DFT results

## ThAsS (space group P4/nmm), (101) surface, 10.7 Å film
PET-OMat-S (machine-learned potential) results
surface energy: 0.77 J/m²

## InClBr₂ (space group C2, #5), atomically thin sheet, N = 2 layers
LDA results
ionization potential: 7.63 eV

## ThBaCs₂S₄ (space group P2/m, #10), V_Cs (q = 0) center (site 1 of 2), 32-site supercell, all Δμ = 0 relative to the elemental phases
PET-OMat-S+D3(BJ) (machine-learned potential) results
defect formation energy: 2.59 eV

## Ti2TaMn (space group P4/mmm), Mo substituting for Ti, 1 in 16
r²SCAN results
density of states within about 0.4 eV of the Fermi level: 0.907 states/eV per atom

## Pd₂V₃ (space group I4/mmm, #139), v_Pd (q = 0) center, supercell size: 25 atoms
rev-vdW-DF2 results
density of states within about 0.4 eV of the Fermi level: 0.953 states/eV per atom

## Cu₂MgCa₂ (space group P3̄m1, #164), Cd_Mg center, substitution level 1/6
LDA results
remark: doubtful
density of states within about 0.4 eV of the Fermi level: 0.685 states/eV per atom

## MgCu2SiS2Se2 (space group Fmm2), (110) surface, 5.5 Å film
BEEF-vdW results
electron affinity: 4.30 eV

## In₂PtSc (space group Cmcm, #63), (001) slab, t_film = 7.6 Å
HSEsol results
work function: 4.00 eV

## Al₄CoMn₃ (space group P4/mmm, #123)
LDA (VWN) results
density of states within about 0.4 eV of the Fermi level: 0.577 states/eV per atom
spin polarisation near the Fermi level: -29.84 %
largest spin moment on one atom: 2.349 μB

## GaInSc₄N₂ (space group P6̄m2, #187), (112̄0) slab, t_film = 6.4 Å
PBEsol results
surface energy: 1.56 J/m²

## GaAl2N2P (space group P3m1), Mg substituting for Al (site 3 of 4), 1 in 16
PBEsol results
density of states within about 0.4 eV of the Fermi level: 0.066 states/eV per atom

## Cu₈Pt₂Rh (space group C2/m, #12), Rh_Cu (q = 0) center (site 4 of 4), 33-site supercell, all Δμ = 0 relative to the elemental phases
HSE06 results
remark: doubtful: it includes the strain energy of another functional's geometry
defect formation energy: 0.48 eV

## PbO₂ (lead dioxide) (space group C2/m, #12), (110) slab, t_film = 8.8 Å
r²SCAN results
electron affinity: 6.46 eV

## NiMn₃ (space group P6₃/mmc, #194), (101̄0) slab, t_film = 8.5 Å
r²SCAN results
work function: 4.85 eV

## Mg4Zn3 (space group R-3), Li substituting for Mg (next to 8 Mg and 6 Zn), 1 in 16
PET-OMat-S (machine-learned potential) results
substitution energy: -0.49 eV

## GaIn₂AsSb₂ (space group P4̄m2, #115), In_As (q = 0) center, supercell size: 24 atoms
LDA results
theoretical gap between filled and empty levels: 0.000 eV